DFT results

Task: estimate the transition-state theory on r2SCAN+rVV10 result for the reaction O-H* + MoO2Cl2 → O-MoO2Cl* + HCl at a full inhibitor layer of 1,3-dimethylimidazol-2-ylidene (bound by IMe + H* → C5H9N2*; 0.7 per nm²) on amorphous SiO2 with 4.1 OH per 100 Å² of surface (1.45 nm² cell, gas at 10 Pa) (remark: not checked against measurements; includes a rearrangement of the surface; one patch of a glass that a learned potential made; the slab has a lower form; with estimated vibrations).
Answer: log10(r_net / s⁻¹) per site at 250 °C, competing reactions neglected 1.0, log10(r_net / s⁻¹) per site at 400 °C, competing reactions neglected 1.5 and log10(r_net / s⁻¹) per site at 550 °C, competing reactions neglected 1.2

Q: What does transition-state theory on optB88-vdW//r2SCAN+rVV10 give for the reaction [C5H9O2]* + Ru(EtCp)2 → EtCp* + [C5H9O2]Ru(EtCp)* (Ru(EtCp)2 = bis(ethylcyclopentadienyl)ruthenium) at a full inhibitor layer of pivalic acid (bound by tBuCOOH → C5H9O2* + ½ H2; 3.9 per nm²), less one molecule per cell, on TiN(100) (clean surface) (1.78 nm² cell, gas at 10 Pa) (remark: not checked against measurements; a lower path may exist; a structure isn't fully relaxed; from a constrained structure, not a true saddle; its electronic state is in doubt; the final products' energy is unknown; with estimated vibrations)?
A: The log10(r_net / s⁻¹) per site at 150 °C, competing reactions neglected is -79.9, the log10(r_net / s⁻¹) per site at 250 °C, competing reactions neglected is -64.8 and the log10(r_net / s⁻¹) per site at 350 °C, competing reactions neglected is -54.5.